DFT results

## W6Ni7(10-11) slab (space group No. 166), 4.0 Å slab
PBEsol results
γ_surf: 3.3 J/m2

## ZrCoSi (space group Pnma), (010) surface, 5.7 Å film
r2SCAN results
γ_surf: 2.5 J/m2

## V3WRu2(010) slab (space group No. 65), 12.7 Å slab
PBEsol results
γ_surf: 3.2 J/m2

## Ta3Ru4Al (space group P4/mmm), (110) surface, 6.5 Å film
MACE-MPA-0 (machine-learned potential) results
γ_surf: 2.0 J/m2

## CaTi2Ir2(100) slab (space group No. 139), 4.2 Å slab
HSE06 results
remark: doubtful: it includes the strain energy of another functional's geometry
γ_surf: 1.6 J/m2

## Ta4Nb(001) slab (space group No. 87), 11.5 Å slab
HISS results
remark: doubtful: it includes the strain energy of another functional's geometry
γ_surf: 2.7 J/m2

## CrRh5 (space group P-62m), (10-10) surface, 8.0 Å film
r2SCAN results
γ_surf: 2.8 J/m2

## PdAu3In(010) slab (space group No. 63), 10.7 Å slab
r2SCAN results
γ_surf: 1.0 J/m2

## BaOsCoO6(11-20) slab (space group No. 149), 5.1 Å slab
PBEsol results
γ_surf: 0.7 J/m2

## Cu2InSeS2 (space group Cc), (010) surface, 17.4 Å film
r2SCAN+D3(BJ)-ATM results
γ_surf: 0.7 J/m2

## Au2Al(001) slab (space group No. 62), 4.4 Å slab
MS-B86bl results
remark: doubtful: it includes the strain energy of another functional's geometry
γ_surf: 1.1 J/m2

## TaSi2C3 (space group P3m1), (11-20) surface, 5.6 Å film
PBEsol results
γ_surf: 0.8 J/m2

## Mg2Sc2Ag3 (space group R-3m), (0001) surface, 21.3 Å film
HSE06 results
remark: doubtful: it includes the strain energy of another functional's geometry
γ_surf: 0.8 J/m2

## Au3In2Sb(010) slab (space group No. 63), 11.1 Å slab
HSEsol results
remark: doubtful: it includes the strain energy of another functional's geometry
γ_surf: 0.7 J/m2

## HfPd8Al2(001) slab (space group No. 71), 12.2 Å slab
r2SCAN+SOC results
remark: doubtful: it includes the strain energy of another functional's geometry
γ_surf: 1.6 J/m2

## FrK2H3(11-20) slab (space group No. 164), 8.3 Å slab
PBEsol results
γ_surf: 0.2 J/m2